Simulation summary

Crystal  Space group  Functional  Momentum-space separation Δk of the Weyl nodes nearest the Fermi energy from HSE06 [Å⁻¹]  log₁₀ of the HSE06 free-electron density n (cm⁻³) at 300 K
Hg₃SeS₂  Cc  HSE06 with spin-orbit coupling  0.00  16.8
BiIn₂BaSb  R3̄m  HSE06 with spin-orbit coupling  0.00  16.7